Computed values

Compound; Symmetry; System; Method; Remark; γ_surf [J m-2]
C40 niobium disilicide; P6₂22; (0001) face, 6.6 Å thick layer; r2SCAN; doubtful: it includes the strain energy of another functional's geometry; 2.4
IrO₂ (iridium(IV) oxide); P4₂/mnm; (001) face, 4.7 Å thick layer; MACE-MPA-0 (machine-learned potential); -; 2.1
RhVHf₂; P4/mmm; (110) face, 4.5 Å thick layer; PBEsol; -; 1.9
D022 titanium trialuminide; I4/mmm; (100) face, 5.7 Å thick layer; RPBE; doubtful: it includes the strain energy of another functional's geometry; 1.7
AuCsBr₃ perovskite; I4/mmm; (100) face, 15.9 Å thick layer; PET-OMat-S (machine-learned potential); -; 0.1
trirutile magnesium antimonate; -; (100) face, 9.5 Å thick layer; LDA; doubtful: it includes the strain energy of another functional's geometry; 1.6
T′-La2CuO4; I4/mmm; (100) surface, 9.9 Å film; PBEsol; -; 1.1
PdCo₂; Immm; (001) face, 7.9 Å thick layer; PBEsol; -; 2.8
galena (PbS); Fm-3m; (110) surface, 6.3 Å film; PBEsol; -; 0.7
HfTaCN; R3m; (11-20) surface, 7.9 Å film; PBEsol; -; 3.3
wurtzite aluminum monophosphide; P6₃mc; (11-20) face, 9.6 Å thick layer; MACE-MPA-0+D3(BJ) (machine-learned potential); -; 1.0
Zn₂Mg₃O₅; Immm; (010) face, 8.6 Å thick layer; r2SCAN; -; 1.0
RuAl (ruthenium monoaluminide); P2₁3; (001) face, 9.5 Å thick layer; PET-OMat-S (machine-learned potential); -; 2.0
Pb₂SnGe₃; I-4m2; (100) face, 4.5 Å thick layer; PBE; -; 0.4
Ni₂Fe₃; I4/mmm; (110) face, 5.3 Å thick layer; PET-OMat-S (machine-learned potential); -; 2.5
NbVSe₄; Cmmm; (100) face, 17.3 Å thick layer; PBEsol; -; 0.4